DFT results

crystal & symmetry & case & method & result & observed \\
\hline
BaMg2SbBi & P3m1 & - & PET-OMAD-S (machine-learned potential) & elastic tensor component C$_{44}$ 25.14 GPa; Hill-averaged Poisson ratio 0.245; polycrystalline longitudinal elastic wave velocity v$_l$ 3.504 km/s; v$_t$ (polycrystal) 2.035 km/s; elastic-constant Debye temperature T$_D$ 210.8 K & - \\
Mg4 O8 Si1 Sn1 & #82 & - & rigid-ion Morse (force field) & elastic tensor component C$_{44}$ 43.03 GPa; Hill-averaged Poisson ratio 0.380 & - \\
Al1 Cu2 Hf1 & #194 & - & SevenNet-0 (machine-learned potential) & elastic tensor component C$_{44}$ 37.29 GPa; Hill-averaged Poisson ratio 0.391; polycrystalline longitudinal elastic wave velocity v$_l$ 4.690 km/s; v$_t$ (polycrystal) 1.986 km/s; elastic-constant Debye temperature T$_D$ 268.4 K & - \\
Ge1 Ta1 Ti1 & #189 & - & MACE-MPA-0 (machine-learned potential) & elastic tensor component C$_{44}$ 126.5 GPa; Hill-averaged Poisson ratio 0.287; polycrystalline longitudinal elastic wave velocity v$_l$ 5.601 km/s; v$_t$ (polycrystal) 3.063 km/s; elastic-constant Debye temperature T$_D$ 402.7 K & - \\
Ga1 Ge1 Sb1 Se1 & #156 & - & rev-vdW-DF2 & elastic tensor component C$_{44}$ 15.99 GPa; Hill-averaged Poisson ratio 0.243 & - \\
Al1 Pt1 Ru1 Ti1 & #99 & - & PET-OMAD-S (machine-learned potential) & elastic tensor component C$_{44}$ 92.25 GPa; Hill-averaged Poisson ratio 0.309; polycrystalline longitudinal elastic wave velocity v$_l$ 5.441 km/s; v$_t$ (polycrystal) 2.862 km/s; elastic-constant Debye temperature T$_D$ 393.5 K & - \\
4H-SiC & - & at 5 GPa & PET-OMAD-S (machine-learned potential) & elastic tensor component C$_{44}$ 149.6 GPa; Hill-averaged Poisson ratio 0.193; polycrystalline longitudinal elastic wave velocity v$_l$ 11.99 km/s; v$_t$ (polycrystal) 7.396 km/s; elastic-constant Debye temperature T$_D$ 1123 K & SiC (4H, P63mc) at ambient pressure: Poisson's ratio = 0.14, longitudinal speed of sound = 13.5 km/s, Debye temperature = 1300 K (300 K); SiC (hexagonal (4H, 6H), P63mc) at ambient pressure: C44 = 169 GPa (single crystal, one value given for both 4H and 6H); SiC (phase not stated) at ambient pressure: transverse speed of sound = 7.49 km/s \\
Cu3 In2 Mg1 & #164 & - & MACE-MPA-0 (machine-learned potential) & elastic tensor component C$_{44}$ 13.11 GPa; Hill-averaged Poisson ratio 0.419; polycrystalline longitudinal elastic wave velocity v$_l$ 3.532 km/s; v$_t$ (polycrystal) 1.320 km/s; elastic-constant Debye temperature T$_D$ 174.7 K & - \\
Ag2 Be1 Ge1 Se4 & #82 & - & PET-OMat-S (machine-learned potential) & elastic tensor component C$_{44}$ 23.62 GPa; Hill-averaged Poisson ratio 0.338; polycrystalline longitudinal elastic wave velocity v$_l$ 3.827 km/s; v$_t$ (polycrystal) 1.895 km/s; elastic-constant Debye temperature T$_D$ 220.7 K & - \\
Ag1 Cu1 Hf1 Ti1 & #99 & - & PET-OMat-S (machine-learned potential) & elastic tensor component C$_{44}$ 78.38 GPa; Hill-averaged Poisson ratio 0.291; polycrystalline longitudinal elastic wave velocity v$_l$ 4.422 km/s; v$_t$ (polycrystal) 2.401 km/s; elastic-constant Debye temperature T$_D$ 310.0 K & - \\
C2 Nb1 Ta2 & #166 & - & PET-OMAD-S (machine-learned potential) & elastic tensor component C$_{44}$ 125.1 GPa; Hill-averaged Poisson ratio 0.281; polycrystalline longitudinal elastic wave velocity v$_l$ 5.683 km/s; v$_t$ (polycrystal) 3.135 km/s; elastic-constant Debye temperature T$_D$ 447.0 K & - \\
As1 Li1 O1 Sr2 & #123 & - & SG4 & elastic tensor component C$_{44}$ 44.05 GPa; Hill-averaged Poisson ratio 0.193; polycrystalline longitudinal elastic wave velocity v$_l$ 5.121 km/s; v$_t$ (polycrystal) 3.159 km/s; elastic-constant Debye temperature T$_D$ 377.6 K & - \\